DFT results

Formula & Space group & Case & Functional & Remark & ¹⁷O A-tensor eigenvalue of smallest magnitude [MHz] & Intermediate-magnitude principal value of the ¹⁷O hyperfine tensor [MHz] & Largest-magnitude principal value of the ¹⁷O hyperfine tensor [MHz] & Core-polarisation term of the isotropic ¹⁷O HFCC [MHz] \\
\hline
low quartz (SiO$_{2}$) & - & sulfur-tin pair (SO–SnSi), charge -1, spin 1/2, about C1 symmetry, nucleus: O with 1 Si at 1.58 Å and 1 Sn at 1.98 Å, 1.98 Å from the atom with the most spin & HSE & - & -31.1 & -31.5 & -48.2 & 3.69 \\
m-HfO$_{2}$ & - & calcium-nitrogen pair (CaHf–NO), charge +2, spin 1/2, on the O site with 3 Hf at a mean 2.08 Å, about C1 symmetry, nucleus: O with 1 N at 1.36 Å, 2 Hf at 2.12 to 2.40 Å and 1 Ca at 2.29 Å, 1.36 Å from the atom with the most spin & HSE & - & 7.60 & 10.4 & -59.2 & 16.6 \\
hafnium zirconium oxide HfZrO$_{4}$ & Pc, #7 & nitrogen-silicon pair (NO–SiHf), polar orthorhombic phase, Hf and Zr in alternate (001) planes, charge +2, spin 1/2, on the O site with 2 Hf and 2 Zr at a mean 2.19 Å, about C1 symmetry, nucleus: O with 1 N at 1.36 Å, 1 Zr at 2.15 Å and 1 Hf at 2.24 Å, 1.36 Å from the atom with the most spin & HSE & - & 12.2 & 15.6 & -98.1 & 29.8 \\
α-Al2O3 & R-3c & Y on Al's site next to interstitial H, charge 0, spin 1/2, about C1 symmetry, nucleus: O with 4 Al at 1.86 to 1.98 Å and 1 H at 2.01 Å, 2.01 Å from the atom with the most spin & HSE & this charge is never the stable one & -32.4 & -32.5 & -63.2 & 7.64 \\
monoclinic ZrO$_{2}$ & P2$_{1}$/c, #14 & germanium-vacancy pair (GeZr–VO), charge +1, spin 1/2, on the O site with 3 Zr at a mean 2.09 Å, about C1 symmetry, nucleus: O with 3 Zr at 2.04 to 2.21 Å, 2.81 Å from the atom with the most spin & HSE & this charge is never the stable one & -24.2 & -24.3 & -48.1 & 6.17 \\
cubic Y$_{2}$O$_{3}$ & Ia$\bar{3}$, #206 & copper-for-yttrium substitution (CuY), charge +2, spin 1, on the Y site with 6 O at a mean 2.28 Å, about C1 symmetry, nucleus: O with 1 Cu at 1.89 Å and 3 Y at 2.35 to 2.77 Å, 3.0 Å from the atom with the most spin & HSE & a lower, rearranged state exists & 0.62 & 0.93 & -9.05 & 2.83 \\
wurtzite ZnO & P63mc & Cu on Zn's site next to Na on Zn's site, charge 0, spin 1, about Cs symmetry, nucleus: O with 1 Cu at 1.93 Å and 3 Zn at 1.99 to 2.02 Å, 1.93 Å from the atom with the most spin & HSE & - & 3.25 & -7.91 & -9.73 & 6.92 \\
rutile (TiO$_{2}$) & - & osmium-for-titanium substitution (OsTi), charge 0, spin 1, about D2h symmetry, nucleus: O with 2 Ti at 1.90 to 1.97 Å and 1 Os at 2.01 Å, 2.01 Å from the atom with the most spin, mean of 4 alike & HSE & - & 2.09 & 3.36 & -10.2 & 2.85 \\
monoclinic Ga$_{2}$O$_{3}$ & - & aluminum-magnesium pair (AlGa–MgGa), charge 0, spin 1/2, on the Ga site with 6 O at a mean 2.00 Å and the Ga site with 6 O at a mean 2.00 Å, about C1 symmetry, nucleus: O with 2 Ga at 1.86 Å and 1 Al at 1.88 Å, 2.65 Å from the atom with the most spin & HSE & - & -0.17 & -0.40 & -26.7 & 7.14 \\
MgO & Fm-3m & Na on Mg's site next to a vacancy of Mg, charge +1, spin 2, about C2v symmetry, nucleus: O with 5 Mg at 2.12 to 2.23 Å, 2.91 Å from the atom with the most spin, mean of 2 alike & HSE & - & 16.2 & 17.4 & -67.2 & 23.9 \\
hafnon (HfSiO$_{4}$) & - & boron-silicon pair (BSi–SiHf), charge -2, spin 1/2, about Cs symmetry, nucleus: O with 2 Si at 1.63 to 1.80 Å and 1 Hf at 2.38 Å, 1.8 Å from the atom with the most spin & HSE & - & -102 & -103 & -123 & 3.57 \\
α-quartz GeO2 & P3121 & Al on Ge's site next to F on O's site, charge +1, spin 1/2, about C1 symmetry, nucleus: O with 1 Al at 1.68 Å and 1 Ge at 1.73 Å, 2.77 Å from the atom with the most spin & HSE & HSE06, which gave the structure, may spread the hole too far & 7.33 & 7.45 & -24.8 & 9.00 \\